Calculated properties

compound	space group	system	theory	remark	result	experiment
Cu2FeSe4Si	Fmm2	-	MACE-MPA-0 (machine-learned potential)	not the ground state	volume 21.6 A^3/atom	-
Co3Ni2Pt	C2/m	-	r2SCAN meta-GGA	-	volume 11.6 A^3/atom	-
AgCu2Ni(100)	I4/mmm	t_film = 3.7 Å	r2SCAN meta-GGA	-	theoretical VBM–CBM gap 0.00 eV	-
Ga5Mn2Ti(100)	I4/mmm	t_film = 5.7 Å	DFT (PBEsol)	-	γ_surf 1.67 J m-2	-
Ca6LaTe8	I4/mmm	neutral H interstitial, 30 atoms per supercell	DFT (PBEsol)	-	mean density of states in a window of roughly ±0.4 eV centred on EF 0.287 states/eV per atom	-
Nb11Ta	-	(001)-oriented slab, ca. 15 Å thick	rev-vdW-DF2	-	E_vac − EF 3.97 eV	-
BNi6Sn2(111)	Fm-3m	t_film = 8.7 Å	r2SCAN meta-GGA	-	mean density of states in a window of roughly ±0.2 eV centred on EF 0.604 states/eV per atom	-
Ag2CdS2Se2Si(110)	Fmm2	t_film = 8.5 Å	optPBE-vdW	doubtful: it includes the strain energy of another functional's geometry	γ_surf 0.70 J m-2	-
Ca2SiO4 (C2S)	C2/c	(001) facet, t_film = 11.9 Å	HISS	-	CBM depth below vacuum 1.90 eV	-
chalcopyrite silver gallium diselenide	I-42d	Sn atom occupying a Se lattice site, substitution level 1/16	HISS	-	theoretical max. energy gap near EF 0.789 eV; theoretical highest occupied to lowest unoccupied eigenvalue gap 0.789 eV	undoped AgGaSe2 (I-42d): band gap = 1.8 eV
Nb4C2SiSn	P-6m2	neutral Si-on-Sn antisite, 32-atom cell, from the pure elements	MS-B86bl	doubtful: it includes the strain energy of another functional's geometry	defect formation enthalpy ΔHf 0.21 eV	-
Co2GaY2	P4/mbm	-	r2SCAN meta-GGA	doubtful: it relaxed to a cell whose proportions differ from the given one's by over 8%	mean density of states in a window of roughly ±0.4 eV centred on EF 0.803 states/eV per atom; spin polarisation in the vicinity of the Fermi level -31.67 %; Voigt–Reuss–Hill shear modulus 28.30 GPa; Hill-averaged Young's modulus 74.91 GPa; second-order elastic constant C11 90.58 GPa; second-order elastic constant C12 46.42 GPa	-
Ta2AlC MAX phase	P63/mmc	Ti substituting for Ta, 1 in 16	PBEsol+DMFT	-	largest long-lived d-shell local moment in the paramagnetic state 0.012 Bohr magnetons; maximum equal-time d-shell moment 1.565 Bohr magnetons	-
Ga3La2N6Y	C2	-	HSE06 hybrid DFT	-	ρ_calc 6.248 g/cm³; avg. NN distance rNN 2.032 Å; lattice parameter along the a axis 9.667 Å; length of lattice vector b 5.611 Å; c 6.467 Å; conventional unit-cell parameter β 90.56 deg	-
RuCo2Al3	P4/mmm	-	DFT-LDA	-	mean density of states in a window of roughly ±0.2 eV centred on EF 0.452 states/eV per atom	-
CoRh(001)	I4_1/amd	t_film = 12.9 Å	r2SCAN meta-GGA	-	net magnetization 1.56 μB/atom	-
CdPb2SeTe2	P-3m1	neutral Te-on-Pb antisite, 24 atoms per supercell	M05-2X	-	theoretical max. energy gap near EF 2.863 eV; theoretical highest occupied to lowest unoccupied eigenvalue gap 2.863 eV	-
NiSiZr	P4/nmm	Cu atom occupying a Ni lattice site, substitution level 1/8	r2SCAN meta-GGA	-	lattice parameter along the a axis 3.777 Å; c 6.377 Å; average distance from the dopant site to its 12 nearest neighbors 2.641 Å; relative change in volume per atom 0.522 %	-
InNi6V	P4/mmm	neutral In-on-Ni antisite (next to 8 Ni and 4 V), 32-atom supercell, referenced to the pure elements	HSE06 hybrid DFT	doubtful: it includes the strain energy of another functional's geometry	defect formation enthalpy ΔHf 1.34 eV	-
monoclinic lanthanum tantalate	P2_1/c	Sn atom occupying a Ta lattice site, doped with 25% tin	r2SCAN meta-GGA	-	total spin moment per cell 1 Bohr magnetons; largest local magnetic moment (spin contribution) 0.188 Bohr magnetons	-
B2GdRu3	P6/mmm	Al atom occupying a B lattice site, substitution level 1/12	MACE-MPA-0 (machine-learned potential)	-	substitution energy 1.02 eV	-
AgAuMg2(110)	Fm-3m	t_film = 4.6 Å	r2SCAN meta-GGA	doubtful	mean density of states in a window of roughly ±0.2 eV centred on EF 0.532 states/eV per atom	-
Bi2ClS4Sc(010)	C2/m	t_film = 5.9 Å	HISS	-	CBM depth below vacuum 4.45 eV	-
Sc2BiS	Pmmn	-	HSE06 hybrid DFT	-	mean density of states in a window of roughly ±0.4 eV centred on EF 0.402 states/eV per atom	-